First-principles data

compound & symmetry & case & method & remark & E$_{f}$ [eV] & measured \\
\hline
hcp Cd & - & neutral single vacancy, 36-atom supercell, elemental reference states & LDA & doubtful: it includes the strain energy of another functional's geometry & 0.60 & Cd (P63/mmc): vacancy formation energy = 38 kJ/mol \\
ScLa$_{3}$Sr$_{3}$Se$_{8}$ & R$\bar{3}$m, #166 & neutral Se-site vacancy (5-fold site), 30-atom supercell, elemental reference states & PET-OMat-S (machine-learned potential) & - & 4.48 & - \\
Pt$_{2}$Sn$_{2}$S$_{5}$Se$_{3}$ & Pm, #6 & neutral Se-site vacancy (site 2 of 3), 24-atom supercell, elemental reference states & PET-MAD-S 1.6+D3(BJ) (machine-learned potential) & - & 2.23 & - \\
Sc$_{2}$GeSe$_{4}$ & R3m, #160 & neutral Sc-site vacancy (site 1 of 2), 28-atom supercell, elemental reference states & r²SCAN+D3(BJ) & - & 6.19 & - \\
SrBaGeO$_{4}$ & P2$_{1}$/m, #11 & neutral O-site vacancy (site 3 of 3), 28-atom supercell, elemental reference states & r²SCAN+rVV10 & - & 4.31 & - \\
Ir$_{8}$Nb & I4/mmm, #139 & neutral Ir-site vacancy (next to 11 Ir and 1 Nb), 27-atom supercell, Nb-rich conditions & HSE06 & doubtful: it includes the strain energy of another functional's geometry & 2.71 & - \\
LiBa3Ta2O9 & P-3m1 & neutral B interstitial, 30-atom cell, from the pure elements & HSE06 & doubtful: it includes the strain energy of another functional's geometry & -5.67 & - \\
Ga$_{7}$N$_{2}$P$_{2}$As$_{3}$ & P1, #1 & neutral P on the N site (site 1 of 2), 28-atom supercell, elemental reference states & HSE06 & doubtful: it includes the strain energy of another functional's geometry & -0.95 & - \\
Sc9ZrAl2 & P4/mmm & neutral Al-on-Sc antisite (site 3 of 4), 24-atom cell, from the pure elements & r2SCAN & - & -0.57 & - \\
CsRbHgF6 (cesium rubidium mercury fluoride) & P3m1 & O_i^×, 27-atom supercell, elemental reference states & PBEsol & - & 1.47 & - \\
NbTlBa$_{2}$O$_{6}$ & R$\bar{3}$, #148 & neutral Nb-site vacancy, 40-atom supercell, elemental reference states & SevenNet-l3i5 (machine-learned potential) & - & 14.41 & - \\
Fr2KAgF6 & Fm-3m & neutral Fr vacancy, 30-atom cell, from the pure elements & r2SCAN & - & 5.08 & - \\
Be12Nb & I4/mmm & neutral Be vacancy (14-fold site), 52-atom cell, Nb-rich & vdW-DF3-opt2 & doubtful: it includes the strain energy of another functional's geometry & 1.47 & - \\
Ga8As5Sb3 & Pmm2 & neutral As-on-Ga antisite (site 1 of 6), 32-atom cell, from the pure elements & AM05 & doubtful: it includes the strain energy of another functional's geometry & 1.81 & - \\
InNa$_{5}$S$_{4}$ & P2$_{1}$/m, #11 & neutral Na-site vacancy (site 3 of 4), 40-atom supercell, elemental reference states & MS0 & doubtful: it includes the strain energy of another functional's geometry & 3.21 & - \\
SnNb$_{14}$Ta & P4/mmm, #123 & neutral Ta on the Nb site (site 2 of 5), 32-atom supercell, elemental reference states & MACE-MPA-0 (machine-learned potential) & - & 0.07 & - \\
Ga$_{2}$In$_{2}$S$_{3}$Se & R3m, #160 & neutral In-site vacancy (site 2 of 2), 32-atom supercell, elemental reference states & HSE06+D3(BJ) & doubtful: it includes the strain energy of another functional's geometry & 3.38 & - \\
Ba2GaSnAs & P-1 & neutral Ba vacancy (10-fold site), 30-atom cell, from the pure elements & r2SCAN & doubtful: a label or description may not fit the structure that was computed & 4.31 & - \\
TiNbCSn & P-3m1 & neutral Ti-on-Nb antisite, 32-atom cell, from the pure elements & HSE06 & doubtful: it includes the strain energy of another functional's geometry & -0.61 & - \\
Al$_{8}$LaCa$_{3}$ & R3m, #160 & neutral Ca-site vacancy (next to 12 Al, 1 Ca and 3 La), 48-atom supercell, elemental reference states & PBEsol & - & 2.00 & - \\
HfTi2SnS8 & P3m1 & neutral S vacancy (site 6 of 8), 36-atom cell, from the pure elements & rVV10 & - & 1.75 & - \\
Rh$_{2}$La$_{5}$Ge & Fmmm, #69 & neutral Ge on the Rh site, 32-atom supercell, elemental reference states & PET-OMat-S (machine-learned potential) & - & -0.16 & - \\
Al$_{12}$W$_{2}$NbTi & Pmmm, #47 & neutral Nb on the W site, 32-atom supercell, elemental reference states & r2SCAN & - & -1.36 & - \\
Cr$_{2}$ScRbO$_{8}$ & C2/m, #12 & neutral Li interstitial, 36-atom supercell, elemental reference states & SCAN+rVV10 & doubtful: it includes the strain energy of another functional's geometry & -2.53 & - \\